With optB86b-vdW, we obtain for a neutral missing Ga atom (v_Ga) (site 3 of 4) in Ga4Al2BP7 [R3m] (56-atom cell, from the pure elements) (remark: doubtful: it includes the strain energy of another functional's geometry) a defect formation enthalpy ΔHf of 3.89 eV.